## a-SiO2 with an OH site density of 4.1 sites/nm², trichloro(cyclopentadienyl)hafnium adsorbed on a full inhibitor layer of (dimethylamino)trimethylsilane (bound by SiMe3(NMe2) + H* → SiC3H9* + C2H7N; 2.8 per nm²), less one molecule per cell,, surface cell area 1.45 nm²
r²SCAN+rVV10 results
remark: not checked against measurements; one patch of a glass that a learned potential made; the slab has a lower form
molecular adsorption energy (negative if bound): -0.75 eV

## Si(111), with one F on each top Si atom, Cl atom (bonded to Si of the surface) of reacted HfCl4 (split into Cl3FHf (with F from the slab, on F) and Cl (on Si)), coverage 0.87 per nm²
r²SCAN on r²SCAN+rVV10 geometries results
remark: an idealized termination; other products may be lower
Bader charge of Cl (ground state): -0.71 e
Bader charge of Cl (with the core hole, counting its charge): -0.01 e
adsorbate's gain of Bader electrons with the core hole (which overstates the charge transfer): 0.24

## InGaZnO4 in the amorphous state, O atom (bonded to 1 In, 1 Ga and 1 Zn at 1.86 to 2.21 Å), defect-free, melt-quenched sample 4
LAK on r²SCAN geometries results
remark: such values missed their lab check; a learned potential made the glass
quadrupole coupling C_Q of ¹⁷O: -2.90 MHz

## C [Fd-3m], Mn on C's site, charge -1, no free-carrier scattering, 1e20 defects/cm³
HSE06 (partly with r²SCAN force constants) + T-matrix and Boltzmann transport results
remark: the same calculation in r2SCAN missed its lab check on dopants that give free carriers; from a small supercell, whose images affect the defect strongly
reduction of the lattice thermal conductivity at 300 K: 75 %
added thermal resistivity at 300 K: 1.1 m K/kW

## gas-phase dissociation HfCpF3 → HfF3 + Cp
ωB97M-V//ωB97X-D3(BJ) results
remark: not checked against measurements
bond dissociation energy at 0 K: 4.43 eV

## Cr–Ag pair (neutral atoms, isolated), lowest state found, referenced to the free atoms
scalar-relativistic PBE0 results
remark: not checked against measurements
interaction energy (0.25 Å apart): 11454.9 eV
interaction energy (0.3 Å apart): 7389.7 eV
interaction energy (0.35 Å apart): 4966.0 eV
interaction energy (0.4 Å apart): 3464.2 eV
interaction energy (0.45 Å apart): 2488.7 eV
interaction energy (0.5 Å apart): 1838.2 eV

## amorphous InGaZnO_x (In/Ga/Zn molar ratio 1/4/1), Ga atom (neighbours O at 1.86, 1.88, 2.14, 2.14 and 2.33 Å; nearest metal Ga at 2.68 Å; 3.41 Å from the defect) at an O vacancy holding one H (charge 0; as H on metal; the missing O was bonded to 2 Ga; nearest metals Ga at 1.8 Å, Ga at 2.5 Å, Zn at 2.7 Å, Ga at 2.8 Å and Zn at 3.0 Å)
DFT-r2SCAN results
remark: not checked against measurements; a learned potential made the glass; this method's Ga and In couplings were 30 to 70% too small in two measured radicals; the isotropic part lacks core polarization; this form is never the stable one in HSE06
isotropic ⁶⁹Ga hyperfine coupling: 594 MHz
principal ⁶⁹Ga hyperfine value (smallest in size): 568 MHz
principal ⁶⁹Ga hyperfine value (middle in size): 573 MHz
principal ⁶⁹Ga hyperfine value (largest in size): 640 MHz

## wurtzite AlN [P63mc], Pb on Al's site, charge +1, no free-carrier scattering, 1e20 defects/cm³, averaged over directions
r²SCAN + T-matrix and Boltzmann transport results
remark: this method missed its lab check on dopants that give free carriers; the defect's scattering is probably a little low
lattice thermal conductivity at 200 K: 143 W/(m K)
lattice thermal conductivity at 400 K: 96.1 W/(m K)
lattice thermal conductivity at 600 K: 71.1 W/(m K)

## gas-phase dissociative ionization e⁻ + tfac → CH3C(O)CHCCF3⁺ (as loosely held pieces) + O + 2 e⁻, parent molecule: the neutral radical of the trifluoroacetylacetonato ligand
ωB97M-V//ωB97X-D3(BJ) results
remark: not checked against measurements
thermochemical threshold energy at 0 K: 13.01 eV

## amorphous Al2O3 layer on beta-Ga2O3(-201), O atom (bonded to 3 Al at 1.78 to 1.93 Å; 2.3 Å from the defect's centre; 4.6 Å into the amorphous Al2O3 from the interface) at an O vacancy (charge 0; 5.4 Å into the amorphous Al2O3 from the interface) in a stack
r²SCAN ΔSCF on HSE06 geometries results
remark: atoms' shifts narrowly missed their lab check; one small model of the interface; the glass has partly ordered; includes this model's interface dipole
core-level O 1s binding-energy shift (relative to the mean line inside the β-Ga2O3 without the defect): -0.52 eV

## amorphous InGaZnO_x (In/Ga/Zn molar ratio 1/1/4), O atom (bonded to 4 Zn at 1.93 to 1.98 Å), defect-free, melt-quenched sample 2
DFT-r2SCAN results
remark: such values missed their lab check; a learned potential made the glass
quadrupole coupling C_Q of ¹⁷O: -2.29 MHz
field-gradient asymmetry η: 0.70

## transformation of HOCl plus SiH(OSiH3)3 into HCl plus Si(OH)(OSiH3)3 under aqueous conditions, un-ionized molecules at 1 M in pure water, without explicit solvation
r²SCAN-D4/SMD//B3LYP-D4 results
remark: checked against only a few measurements
Gibbs energy of reaction at 25 °C: -359.6 kJ/mol